First-principles data

a free-standing (110) film of 8 cation layers cut from monoclinic (P21/c) ZrO2, with 3 × (O replaced by 2 F) on each face per 39 Å² cell / r²SCAN+rVV10 (remark: not checked against measurements) / spacing between cation layers 1 and 2 (counted from the surface, mean of both faces): 1.607 Å / spacing between cation layers 2 and 3 (counted from the surface, mean of both faces): 2.117 Å / spacing between cation layers 3 and 4 (counted from the surface, mean of both faces): 1.529 Å / spacing between cation layers 4 and 5 (counted from the surface, mean of both faces): 2.117 Å
a free-standing (101) film of 12 cation layers cut from polar orthorhombic (Pca21) HfO2, polar axis c, with 1 × (OH⁻ added on the positive face and H⁺ added on the negative face) per 36 Å² cell / r²SCAN+rVV10 (remark: not checked against measurements) / spacing between cation layers 1 and 2 (counted from the polarization's positive face): 1.640 Å / spacing between cation layers 2 and 3 (counted from the polarization's positive face): 1.834 Å / spacing between cation layers 3 and 4 (counted from the polarization's positive face): 1.822 Å / spacing between cation layers 4 and 5 (counted from the polarization's positive face): 1.806 Å / spacing between cation layers 5 and 6 (counted from the polarization's positive face): 1.806 Å / spacing between cation layers 6 and 7 (counted from the polarization's positive face): 1.814 Å
unsupported 8-cation-layer Hf₀.₅Zr₀.₅O₂ (1̄01) slab cleaved from the monoclinic P21/c phase, layer-by-layer Hf/Zr alternation, 1 O per surface exchanged for Cl (2 Cl per O) in a 35 Å² cell / r²SCAN+rVV10 (remark: not checked against measurements) / spacing between cation layers 1 and 2 (counted from the surface, mean of both faces): 1.875 Å / spacing between cation layers 2 and 3 (counted from the surface, mean of both faces): 2.050 Å / spacing between cation layers 3 and 4 (counted from the surface, mean of both faces): 1.981 Å / spacing between cation layers 4 and 5 (counted from the surface, mean of both faces): 1.979 Å
substrate-free TiO₂ film (tetragonal rutile, P42/mnm) with (101) orientation and 10 layers of cations, uncovered surfaces / r²SCAN+rVV10 (remark: not checked against measurements) / spacing between cation layers 1 and 2 (counted from the surface, mean of both faces): 2.352 Å / spacing between cation layers 2 and 3 (counted from the surface, mean of both faces): 2.556 Å / spacing between cation layers 3 and 4 (counted from the surface, mean of both faces): 2.440 Å / spacing between cation layers 4 and 5 (counted from the surface, mean of both faces): 2.510 Å / spacing between cation layers 5 and 6 (counted from the surface, mean of both faces): 2.456 Å